Simulation summary

MnFe₅CoNi₅ (P4mm, no. 99) by PBEsol+SOC -> density of states within about 0.4 eV of the Fermi level 1.002 states/eV per atom, largest spin moment on one atom 2.480 μB, largest orbital moment on one atom, in size 0.054 μB
In4Se3S2 (C2/m) by HSE -> density of states within about 0.4 eV of the Fermi level 0.207 states/eV per atom
Hf2ZrTiSi8 (C222) by SCAN -> density of states within about 0.4 eV of the Fermi level 0.307 states/eV per atom
Ba₄Au₃Al (Pmm2, no. 25), V_Ba⁰ center (site 4 of 4), calculated in a cell of 32 atoms by r2SCAN+SOC -> density of states within about 0.4 eV of the Fermi level 0.716 states/eV per atom
Ca₉In₃N₂ (P3̄m1, no. 164) by LDA -> density of states within about 0.4 eV of the Fermi level 0.758 states/eV per atom
Sr₃PtPd₈ (C2/m, no. 12), Srᵢ⁰ center, calculated in a cell of 36 atoms by HSE12 -> density of states within about 0.4 eV of the Fermi level 0.343 states/eV per atom
L12 PdCu3 (Pm-3m), Ru substituting for Pd, 1 in 8 by optPBE-vdW -> density of states within about 0.4 eV of the Fermi level 0.517 states/eV per atom
NbV4B6 (Cmmm) by MS-PBEl -> density of states within about 0.4 eV of the Fermi level 0.340 states/eV per atom
VCr₃ (P4/mmm, no. 123), v_V⁰ center, calculated in a cell of 32 atoms by AM05 -> density of states within about 0.4 eV of the Fermi level 0.825 states/eV per atom
TaNbFe2B2 (Amm2), C substituting for B (site 1 of 2), 1 in 10 by r²SCAN -> density of states within about 0.4 eV of the Fermi level 0.341 states/eV per atom, spin polarisation near the Fermi level -13.84 %, net spin moment of the cell 21.57 μB, largest spin moment on one atom 2.619 μB
La5Ru2Ga (Fmmm), Lu substituting for La (site 1 of 3), 1 in 20 by HSE -> density of states within about 0.4 eV of the Fermi level 0.724 states/eV per atom
Zr2RuPd (P4/mmm), neutral Ru vacancy, 32-atom cell by HISS -> density of states within about 0.4 eV of the Fermi level 0.635 states/eV per atom
CuGeAsTe (R3m), neutral As interstitial, 28-atom cell by rev-vdW-DF2 -> density of states within about 0.4 eV of the Fermi level 0.385 states/eV per atom
Ba₂Au₅Ag₅ (Pmmm, no. 47), Cs_Ba center (next to 12 Ag and 6 Au), 25% Cs doping by r²SCAN -> density of states within about 0.4 eV of the Fermi level 0.347 states/eV per atom
TiRh₃In₂ (P4/mmm, no. 123) by r2SCAN+rVV10 -> density of states within about 0.4 eV of the Fermi level 0.508 states/eV per atom
TiIn3 (I4/mmm) by HISS -> density of states within about 0.4 eV of the Fermi level 0.349 states/eV per atom
Sr3NiAg (P-1), neutral Ni vacancy, 30-atom cell by r²SCAN -> density of states within about 0.4 eV of the Fermi level 0.816 states/eV per atom
Ti₄MoRh₃ (P4/mmm, no. 123) by GGA-PBEsol -> density of states within about 0.4 eV of the Fermi level 0.916 states/eV per atom
Ti3RuCu2 (P4/mmm), neutral Ru vacancy, 24-atom cell by r2SCAN+D3(BJ) -> density of states within about 0.4 eV of the Fermi level 0.856 states/eV per atom, spin polarisation near the Fermi level 1.01 %, largest spin moment on one atom 0.852 μB
Ti₂W (P3̄m1, no. 164) by TM -> density of states within about 0.4 eV of the Fermi level 1.406 states/eV per atom
AuAg2Sn (P4/mmm) by mBEEF -> density of states within about 0.4 eV of the Fermi level 0.294 states/eV per atom
MnFeCo₂ (I4̄m2, no. 119), Ni_Co center (site 2 of 2), 6.25% Ni doping by HSE (remark: doubtful: the cell isn't fully relaxed) -> density of states within about 0.4 eV of the Fermi level 0.269 states/eV per atom, spin polarisation near the Fermi level -10.94 %, net spin moment of the cell 88.84 μB, largest spin moment on one atom 4.118 μB
Nb2VCN2 (P3m1), F substituting for C (6-fold site), 1 in 8 by r²SCAN -> density of states within about 0.4 eV of the Fermi level 0.384 states/eV per atom
LaY₃Sc₄Pt₈ (I4/mmm, no. 139) by r²SCAN -> density of states within about 0.4 eV of the Fermi level 0.566 states/eV per atom